Computed values

HSE06 on r²SCAN geometries predicts that an O atom (bonded to 1 In and 3 Zn; to 2 In and 2 Zn without the defect; 2.75 Å from the defect) at interstitial H (charge -1; as a hydroxyl; nearest metals Zn at 2.2 Å, Zn at 2.4 Å, In at 2.5 Å, Zn at 2.7 Å and In at 2.7 Å) in amorphous In-Ga-Zn oxide (In:Ga:Zn = 5:1:6) (remark: such values missed their lab check; a learned potential made the glass; it may ionize in a larger cell; metals trap two of the electrons, and in HSE06 such forms are almost never as stable as charge +1) has a quadrupole coupling C_Q of ¹⁷O of 1.98 MHz.
r²SCAN+rVV10 predicts that a TiC(110)/Pca2_1-Hf$_{0.5}$Zr$_{0.5}$O$_{2}$(001)/TiC(110) heterostructure under short-circuit boundary conditions (8 cation planes thick, ordered alloy, rock-salt TiC strained to fit the film, single domain, polarization counted from cubic fluorite, at the interface that the polarization points away from) (remark: not checked against measurements; an electrode reconstructed; an interface reacted; the film reconstructed here) has an areal density of contacts from the film's Zr to the electrode's C of 3.8 per nm², a shortest length of contacts from the film's Zr to the electrode's C of 2.27 Å, a mean length of contacts from the film's Zr to the electrode's C of 2.38 Å, an areal density of contacts from the film's Hf to the electrode's C of 3.8 per nm², a shortest length of contacts from the film's Hf to the electrode's C of 2.27 Å and a mean length of contacts from the film's Hf to the electrode's C of 2.47 Å.
r2SCAN meta-GGA gives Ge on Ti's site in amorphous Ru50Ti50 (mean over sites) (remark: this method missed its lab check; a learned potential made the glass; only 1 site gave a value; sites were chosen for an easy hop of the host's atom) an activation energy of the vacancy hop relative to Ti's own (barrier difference less binding) of -0.30 eV.
r2SCAN meta-GGA predicts that an O atom (bonded to 1 In, 1 Ga and 1 Zn; 3.07 Å from the defect) at an O vacancy (charge 0; the missing O was bonded to 2 In and 1 Ga; nearest metals In at 1.6 Å, Ga at 1.7 Å, In at 2.2 Å, In at 3.1 Å and Zn at 3.5 Å) in a-InGaZnO (In:Ga:Zn = 3:1:1) (remark: such values missed their lab check; a learned potential made the glass; the sign means little, as η is near 1) has a quadrupole coupling C_Q of ¹⁷O of 4.15 MHz and a field-gradient asymmetry η of 0.95.
DFT (PBEsol) predicts that iridium replacing gallium in AsGa (charge +1, 1 unpaired electron) (remark: rough, as its electronic state depends on the k-points) has an on-site force constant of Ir (softest direction) of 16.2 eV/Å², an on-site force constant of Ir (intermediate direction) of 16.2 eV/Å² and an on-site force constant of Ir (stiffest direction) of 16.3 eV/Å².
HSE06 on r²SCAN geometries gives an O atom (bonded to 3 Ga; 2.58 Å from the defect) at interstitial H (charge +1; as a hydroxyl; nearest metals Ga at 2.3 Å, Ga at 2.4 Å, Ga at 2.7 Å, Ga at 2.9 Å and Ga at 3.1 Å) in amorphous Ga-Zn mixed oxide with a molar Ga-to-Zn ratio of 5:1 (remark: such values missed their lab check; a learned potential made the glass; the sign means little, as η is near 1) a quadrupole coupling C_Q of ¹⁷O of 4.67 MHz.
binary-encounter-Bethe (BEB) theory on G0W0 levels//ωB97X-D3(BJ) gives gaseous AlH(nBu) (name: butylhydridoaluminium) (remark: this method missed its lab check) a peak total electron-impact ionization cross section of 16.0 Å².
r²SCAN ΔSCF on HSE06 geometries gives an O atom (bonded to 2 Al at 1.76 to 1.79 Å and 1 Ga at 2.06 Å; 2.5 Å from the defect's centre; 1.1 Å into the amorphous Al2O3 from the interface at the Ga face (0001) of Al0.25Ga0.75N) at an O vacancy (charge +2; 3.0 Å into the amorphous Al2O3 from the interface at the Ga face (0001) of Al0.25Ga0.75N) in a stack of Al$_{0.25}$Ga$_{0.75}$N(0001) with an overlayer of Al$_{2}$O$_{3}$ (remark: atoms' shifts narrowly missed their lab check; one small model of the interface; the glass has partly ordered) a core-level O 1s binding-energy shift (relative to the mean line inside the amorphous Al2O3 without the defect) of 0.91 eV.
HSE06//r²SCAN+rVV10 predicts that Br-terminated Si(100)-(2×1), one Br per dimer atom, after substituting F for 0.8 Br per nm² (1.18 nm² cell) (remark: r2SCAN+rVV10 missed its lab check on level shifts) has a shift of the vacuum level from the unmodified surface (against the potential deep in the slab) of 0.07 eV.
HSE06 hybrid DFT predicts that a complex of silicon replacing aluminum and lithium replacing aluminum in AlN (charge 0, spin 1/2, about C1 symmetry, nucleus: Li with 4 N at 1.93 to 2.36 Å, part of the defect, 2.36 Å from the atom with the most spin) has a net p spin on the atom (in its PAW sphere) of 0.002 electrons.
r²SCAN ΔSCF on r²SCAN+rVV10 geometries predicts that a Si atom (in C8H20N2Si; bonded to 2 N, and to 2 Ir of the surface) of reacted SiH2(NEt2)2 (split into C8H20N2Si (on Ir) and 2 × H (on Ir)) on bare Ir(111) (coverage 0.63 per nm²) (remark: its lab check passed, but had no case like this; other products may be lower) has a core-level Si 2p3/2 binding energy (from the Fermi level, calibrated to one measured line) of 100.29 eV.
RPBE on rescaled r²SCAN geometries gives a free-standing [111] NW (diameter 1.92 nm) of AlNi in Pm-3m (122 atoms per repeat, as Al61Ni61, 300 K, current along the wire) (remark: not checked against measurements) a ballistic conductance of 29.9 G₀, a ballistic conductance per cross-sectional area of 0.775 ×10¹⁵ S/m², a ratio to the bulk's ballistic conductance per area of 0.741 and a ratio to the bulk's conductivity (at the same constant relaxation time) of 0.486.
r2SCAN meta-GGA predicts that tungsten replacing gold in Al$_{2}$Au in Fm-3m has a Bader charge of W of -4.34 e, a magnetic moment of W of 0 μB, a relaxation volume of 6.4 Å³ and a shortest W-Al distance of 2.59 Å.
ωB97X-D3(BJ) gives the ligand redistribution BH$_{2}$Br(g) + AlH$_{3}$(g) → BH$_{3}$(g) + AlH$_{2}$Br(g) a B-Br distance (reacting bond in the first reactant) of 1.89 Å, a B-Br Mayer bond order (reacting bond in the first reactant) of 1.34, a Hirshfeld charge on the B in the first reactant of 0.15 e, a Al-H distance (reacting bond in the second reactant) of 1.59 Å, a Al-H Mayer bond order (reacting bond in the second reactant) of 0.95 and a Hirshfeld charge on the Al in the second reactant of 0.49 e.
DFT (PBEsol) predicts that Sb at the (10-12)[1-210] symmetric tilt grain boundary in hcp Ru (one solute atom per 0.69 nm²) (remark: only its sign in r2SCAN was checked against measurements) has a Rice-Wang change in the work of separation per solute atom (negative if embrittling) (solute left where the cleavage finds it) of -1.00 eV.
r²SCAN ΔSCF on r²SCAN+rVV10 geometries predicts that a Cl atom (in Cl5Si2; bonded to Si; Cl-Si 2.04 Å; one of 2 alike) of the adsorbed product of the step O-H* + Si2Cl6 → O-Si(SiCl3)Cl2* + HCl (SiCl3 = trichlorosilyl) on (001)-oriented monoclinic HfO$_{2}$ after surface hydroxylation (7.6 × 10¹⁴ OH/cm² in bridging sites) (coverage 0.95 per nm²) (remark: not checked against measurements; the product may have lower forms) has a core-level Cl 2p3/2 binding-energy shift (relative to Cl bonded to Si in gaseous Si2Cl6) of -1.87 eV, an initial-state part of the Cl 2p3/2 shift (relative to Cl bonded to Si in gaseous Si2Cl6) of -0.90 eV and a final-state (screening) part of the Cl 2p3/2 shift (relative to Cl bonded to Si in gaseous Si2Cl6) of -0.97 eV.
HSE06 on r²SCAN geometries predicts that an H atom (of a hydroxyl; nearest O at 0.993 and 1.77 Å; its O has Zn at 1.97 Å (which has 4 O), Zn at 2.07 Å (4 O), In at 2.34 Å (6 O)) at interstitial H (charge +1; as a hydroxyl; nearest metals Zn at 2.3 Å, Zn at 2.4 Å, Zn at 2.5 Å, Zn at 2.6 Å and In at 2.8 Å) in amorphous In-Ga-Zn oxide (In:Ga:Zn = 1:3:6) (remark: such values missed their lab check, which had only other elements; a learned potential made the glass; includes a lasting rearrangement of the glass) has a quadrupole coupling C_Q of ²H of 0.211 MHz and a field-gradient asymmetry η of 0.02.
CCSD(T)//ωB97X-D3(BJ) gives the gas-phase oxidative addition of N$_{2}$H$_{4}$ to Rh(CH$_{2}$CHCH$_{2}$)(CO)$_{2}$ to form Rh(CH$_{2}$CHCH$_{2}$)(NH$_{2}$)$_{2}$(CO)$_{2}$ (remark: the same calculation in ωB97M-V missed its lab check on activation energies; spin-contaminated; its basis overbinds saddles with such heavy atoms, so the barrier is probably too low) an activation enthalpy at 298 K (from separated reactants, singlet path) of 171.0 kJ/mol.
LDA on r²SCAN+rVV10 geometries predicts that a freestanding (-111)-oriented monoclinic HfO$_{2}$ (P21/c) thin film with a thickness of 6 cation layers (with 2 H2O taken up on each face, doped with 1 Ti for Hf per 44 Å² cell, dopants in the outermost cation layer) (remark: the same calculation in r2SCAN+rVV10 missed its lab check) has a segregation energy from the film's middle (negative if favorable) of -0.128 eV per Ti.
PBEsol on HSE06 geometries gives a complex of yttrium replacing hafnium and gallium replacing hafnium in ordered Hf$_{0.5}$Zr$_{0.5}$O$_{2}$ in Pc (polar orthorhombic phase, Hf and Zr in alternate (001) planes, charge -1, spin 1/2, about C1 symmetry, nucleus: Hf with 7 O at 2.05 to 2.24 Å, 3.64 Å from the atom with the most spin) (remark: a lower, rearranged state exists) a net spin on the atom (in its Voronoi cell) of -0.002 electrons.
rev-vdW-DF2 predicts that an ordered monolayer of the phosphonic acid C2H7O3P (R-PO(OH)2 → RPO3H* + ½ H2, R = ethyl) on clean Ni(111) (3.85 molecules per nm², 1 per cell) has a mean number of bonds to the surface of 2 per molecule and a mean bond length from the molecule's O to the surface's Ni of 1.97 Å.
r²SCAN+rVV10 gives the etch step (*Ge)SiH3 + HF(g) → *GeH + SiH3F(g) (HF breaking the last Si-Ge back bond) on Ge(111), with one H on each top Ge atom (1.25 nm² cell) a change in the cell's outward dipole (at the transition state, from the surface before the step) of -0.13 e Å, a Hirshfeld charge of the reacting Ge atom (at the transition state) of 0.01 e, a Hirshfeld charge of the reacting Si atom (at the transition state) of 0.29 e, a Hirshfeld charge of the reacting F atom (at the transition state) of -0.17 e, a Hirshfeld charge of the reacting H atom (at the transition state) of 0.04 e and a change in the cell's outward dipole (after the step, with any gaseous product gone, from the surface before the step) of -0.01 e Å.
r2SCAN meta-GGA predicts that a nickel interstitial defect in zinc-blende AlP in F-43m (neutral) (remark: rough, as an atom is too loosely held to be harmonic) has an on-site force constant of Ni (in any direction) of 1.2 eV/Å².
PBEsol ΔSCF on r²SCAN+rVV10 geometries gives a surface Ga atom (bonded to 3 N, and to P of the adsorbate; 0.1 Å below the adsorbate-free surface's top heavy atom) beside intact adsorbed PH3 on pristine GaN (10-10) facet (coverage 1.01 per nm²) (remark: its lab check passed, but had no case like this) a core-level Ga 2p3/2 binding-energy shift (relative to the substrate's own line) of 0.39 eV.